{"formula": "Ti₂MoC₂Si", "sg": "P3m1", "xc": "r2SCAN+SOC", "V/N [A^3/atom]": 12}
{"formula": "BaSc2Ag3", "sg": "P4/mmm", "xc": "PET-OMat-S (machine-learned potential)", "V/N [A^3/atom]": 24}